Calculated properties

* BaAu₅ intermetallic (P6/mmm, #191), (202̄1) slab: r2SCAN work function Φ 3.5 eV
* magnesium beryllium telluride (MgBeTe₂) (I4̄2d, #122): r²SCAN+U ΔEf -0.7 eV/atom
* Ti₂VPt₅ intermetallic (Ibam, #72): r²SCAN+DMFT at 600 K with a fixed double counting, paramagnetic DMFT spectral gap in the paramagnetic state 0.0 eV, DMFT mass enhancement 1.27, DMFT instantaneous local magnetic moment 1.948 μB, local magnetic moment at long times in dynamical mean-field theory 0.58 μB
* wurtz-stannite AgCd₂GaS₄: r²SCAN+rVV10 ΔEf -0.7 eV/atom
* Y₁₂Ni₆Pb intermetallic (Im3̄, #204), (110) slab, ISPIN = 1: PBEsol work function Φ 3.5 eV
* PdZrF6 (Fm-3m): HSE06 calculated direct gap Eg^dir 4.53 eV, crystal density 3.55 g/cm³, energy above the lowest-energy combination of other phases -18 meV/atom
* NiGeO₂ (P2₁, #4), (010) slab: r²SCAN+U (remark: may be polar) E_surf 0.7 J/m2
* Si₂Te (Cmcm, #63): r²SCAN+D4 modulus of rigidity 21 GPa, elastic modulus (E) 52 GPa